Calculated properties

Ta(CH3O)5 + AlH3 → TaH(CH3O)4 + AlH2(CH3O) (gas-phase ligand exchange)
functional: PW6B95-D3(BJ)//ωB97X-D3(BJ)
remark: not checked against measurements
298 K reaction enthalpy: -9.6 kJ mol⁻¹

gas-phase reaction cyclo[C(CH2CH3)(SiH3)CHCHCHCH] → EtCp + SiH3
functional: optB88-vdW//PBE0-D3(BJ)
remark: not checked against measurements
ΔH_298K of reaction: 261.0 kJ mol⁻¹

gas-phase oxidative addition WCp2 + HCl → WHCp2Cl
functional: PBE0-D3(BJ)//ωB97X-D3(BJ)
remark: the same calculation in ωB97M-V missed its lab check on transition metals' reaction enthalpies; strong spin-orbit coupling is left out
298 K reaction enthalpy: -220.1 kJ mol⁻¹

gas-phase reaction cyclo[CH(SiCl3)CHCHCHCH] → cyclo[C(SiCl2)CHCHCHCH] + HCl
functional: optB88-vdW//PBE0-D3(BJ)
remark: not checked against measurements
ΔH_298K of reaction: 269.9 kJ mol⁻¹

gas-phase reaction InH2(NEt2) → InH + HNEt2
functional: CCSD(T)//PBE0-D3(BJ)
remark: not checked against measurements
ΔH_298K for the reaction: 12.9 kJ mol⁻¹

gas-phase reaction Al(C2H5)2Br → Al(C2H5)Br + C2H5
functional: ωB97M(2)//PBE0-D3(BJ)
remark: not checked against measurements
ΔH_298K of reaction: 324.7 kJ mol⁻¹

the gas-phase reaction Al(N(CH3)2)2(MeCp) → Al(MeCp) + CH3N(CH3)N(CH3)CH3
functional: ωB97M(2)//PBE0-D3(BJ)
remark: not checked against measurements
ΔH_298K of reaction: 254.0 kJ mol⁻¹

gas-phase reaction AlHF2 → AlF2 + H
functional: r2SCAN-D4//PBE0-D3(BJ)
remark: not checked against measurements
ΔH_298K of reaction: 342.0 kJ mol⁻¹

gas-phase reaction Ga(OEt)3 + NH3 → Ga(NH2)(OEt)2 + EtOH
functional: r2SCAN-D4//PBE0-D3(BJ)
remark: not checked against measurements
ΔH_298K for the reaction: 21.7 kJ mol⁻¹

gas-phase protolysis MoH2Cp2 + N2H4 → MoH(NH2NH)Cp2 + H2
functional: ωB97M-V//ωB97X-D3(BJ)
remark: this method missed its lab check on transition metals' reaction enthalpies
298 K reaction enthalpy: 51.8 kJ mol⁻¹
reaction Gibbs free energy (T = 100 °C, p = 1 bar): 65.8 kJ mol⁻¹
reaction Gibbs free energy (T = 200 °C, p = 1 bar): 69.2 kJ mol⁻¹
reaction Gibbs free energy (T = 300 °C, p = 1 bar): 72.1 kJ mol⁻¹
reaction Gibbs free energy (T = 400 °C, p = 1 bar): 74.7 kJ mol⁻¹

HfF4 + SiH2Cl2 → HfClF3 + SiH2ClF (gas-phase ligand exchange)
functional: r2SCAN-D4//ωB97X-D3(BJ)
remark: not checked against measurements
298 K reaction enthalpy: -23.0 kJ mol⁻¹

the gas-phase reaction NbCp(CO)4 → NbCp(CO)3 + CO
functional: rev-vdW-DF2//PBE0-D3(BJ)
remark: not checked against measurements; a ground state's spin is unsure
ΔH_298K of reaction: 219.3 kJ mol⁻¹